Calculated properties

compound; space group; system; theory; remark; result
HgO; C2/c, monoclinic; neutral Hg vacancy (V_Hg), 36-atom host supercell, Hg-rich regime; r2SCAN+D3(BJ); -; defect formation energy 2.54 eV
BeLiN(0 0 1) surface; P21/c, monoclinic; 9.4 Å thick layer; DFT-PBEsol; -; electron affinity 3.56 eV
CdAg3KC6N6; P312, trigonal; neutral N vacancy (V_N), 34-atom supercell; DFT-HSE06; doubtful; theoretical widest gap near the Fermi level 1.631 eV
GaCu2RuSc4; R-3m, rhombohedral; neutral Ga vacancy (V_Ga), vs. pure elements, 32 atoms/cell; DFT-HSE06; doubtful: it includes the strain energy of another functional's geometry; defect formation energy 2.22 eV
Ni2PdPtSiGe3; Pm, monoclinic; -; MACE-MPA-0 (machine-learned potential); -; "shear modulus (Hill average) 52.78 GPa; Young's modulus (Hill average) 140.2 GPa; highest zone-centre vibration of the computed cell 345.1 cm⁻¹; energy of mixing from PtPdNi2Ge4 and PtPdNi2Si4 in the Pm structure 5.162 meV/atom; Poisson's ratio (Hill average) 0.328; longitudinal speed of sound in a polycrystal 4.691 km/s"
Ni8In2P; P4/mmm; Se substituting for P, 1 in 4; DFT-r2SCAN; -; "lattice constant a 3.679 Å; lattice constant c 10.10 Å; mean distance from the doped site to its 8 nearest neighbours 2.308 Å; change in volume per atom 1.002 %"
Ga3NiCo2(1 1 0) surface; P4/mmm, tetragonal; 5.9 Å thick layer; HISS; -; density of states within about 0.2 eV of the Fermi level 0.245 states/eV per atom
Ir4Co6AgRh; Fmm2; -; PET-OMat-S (machine-learned potential); -; volume 13.1 Å³ per atom
hcp Y; P63/mmc; Ta substituting for Y, 1 in 36; PET-OMAD-S (machine-learned potential); -; substitution energy 1.43 eV
SnS2; I41/amd; C substituting for S, 1 in 16; DFT-PBEsol; -; substitution energy 5.24 eV
Al3CoHf2; P63/mmc, hexagonal; neutral Hf vacancy (V_Hf), 36-atom supercell; PBEsol+DMFT; -; "largest lasting moment of a d shell in the paramagnet 0.369 μB; largest instantaneous moment of a d shell 1.454 μB"
Zn2ZrMg; -; (110)-oriented film, thickness ~12 Å, Li replacing the outermost Mg atoms; DFT-PBEsol; -; "mean distance to the nearest neighbour 2.764 Å; height between the outermost atoms 9.447 Å; distance from a replaced site to the nearest atom of the rest of the film 2.854 Å"
Mo15Ta; Pm-3m, cubic; -; DFT-r2SCAN; -; lattice constant a 6.318 Å
Bi2AgF8(1 1 0) surface; C2/m, monoclinic; 3.5 Å thick layer; GAM; doubtful: it includes the strain energy of another functional's geometry; surface energy 0.15 J/m²
ZnCu3(10-10) surface; P63/mmc, hexagonal; 8.8 Å thick layer; DFT-r2SCAN; -; "mean distance to the nearest neighbour 2.511 Å; distance between the film's outermost nuclei 7.374 Å; shortest distance between two atoms 2.467 Å"
PdPt8CaSr2; C2/m, monoclinic; neutral interstitial Sr (Sr_i), 36-atom supercell; DFT-PBEsol; -; density of states within about 0.4 eV of the Fermi level 0.591 states/eV per atom
UWB4; Cmmm; -; DFT-PBEsol; doubtful; largest spin moment on one atom 0.515 μB
NbPo2H; R3m, rhombohedral; -; PET-MAD-S 1.6+D3(BJ) (machine-learned potential); -; volume 21.3 Å³ per atom
InPd3; Pm-3m, cubic; Rh dopant on a Pd site (Rh_Pd), 1/24 substitution; DFT (LDA); doubtful: it includes the strain energy of another functional's geometry; substitution energy 0.73 eV
CrK3H6; Fm-3m, cubic; -; DFT-r2SCAN; -; mean electron mass 0.73 electron masses
Ti2HfGeO8; Pm, monoclinic; -; DFT-HSE06; -; "lattice constant a 6.008 Å; lattice constant b 3.793 Å; lattice constant c 8.959 Å"
PtRh2Mg; P4/mmm, tetragonal; Ca dopant on a Mg site (Ca_Mg), 1/8 substitution; DFT-r2SCAN; -; substitution energy 0.51 eV
Rh3ScB4; P63/m, hexagonal; Mg dopant on a Sc site (Mg_Sc), 1/4 substitution; MS0; -; density of states within about 0.4 eV of the Fermi level 0.207 states/eV per atom
CrCuAl; P4/nmm; -; DFT-r2SCAN; -; "lattice constant a 2.942 Å; lattice constant c 8.515 Å; density 6.421 g/cm³; mean distance to the nearest neighbour 2.464 Å; shortest distance between two atoms 2.376 Å"
Al3Rh; P63/mmc, hexagonal; -; DFT-PBEsol; -; density of states within about 0.2 eV of the Fermi level 0.211 states/eV per atom
Sc5Rh4Sn; P4/mmm; (110) surface, 8.9 Å film; DFT-PBEsol; -; work function 3.94 eV
Y2RbCsSe4(11-20) surface; P-6m2, hexagonal; 6.3 Å thick layer; N12-SX; -; electron affinity 1.77 eV
A15 PtNb3; Pm-3n, cubic; Cr dopant on a Pt site (Cr_Pt), 1/8 substitution; PET-OMat-S (machine-learned potential); -; substitution energy 2.03 eV
CdSnGeO4; Pmc21; Al substituting for Ge, 1 in 4; DFT-r2SCAN; -; "theoretical widest gap near the Fermi level 0.851 eV; theoretical gap between filled and empty levels 0.000 eV"
Fe3Sc; R-3m, rhombohedral; neutral Fe vacancy (V_Fe) (site 3 of 3), 36-atom supercell; DFT-PBEsol; -; "mean outward shift of the defect site's first shell of neighbours -0.011 Å; largest shift of a host atom 0.070 Å"
Ni3Mg2As(10-10) surface; P63/mmc, hexagonal; 8.6 Å thick layer; DFT-r2SCAN; -; "mean distance to the nearest neighbour 2.444 Å; distance between the film's outermost nuclei 7.259 Å; shortest distance between two atoms 2.260 Å"
Al2Pd5La; I4/mmm, tetragonal; -; DFT-HSE06; -; density of states within about 0.2 eV of the Fermi level 0.242 states/eV per atom